Simulation summary

| formula | system | theory | remark | Bader atomic charge Q of the attacked boron centre [e] | Bader charge q(N) of the leaving atom [e] | Bader charge on the N atom of the molecule [e] | net Bader charge on the transferring H [e] |
|---|---|---|---|---|---|---|---|
| amorphous SiBCN with 8 at.% H (Si28B24N54C8H10 model) | reaction B-N + NH3 → B-NH2 + H-N of one molecule with one B-N bond, at one 1.46 Å bond picked for a low transition state, with the attacked B bonded to 1 N and 2 C, and the leaving N to 1 B and 2 Si at angles of 98° and 130° to the bond, with the molecule beside it, before it reacts | r2SCAN+rVV10 | the glass is a bond-switching model | 1.93 | -2.31 | -1.44 | 0.44 |